SevenNet-l3i5 (machine-learned potential) predicts that ThOsH6 [R-3m] (at 2 GPa) has a lowest ω_opt(Γ) (< 0 if imaginary) of 17.16 cm^-1.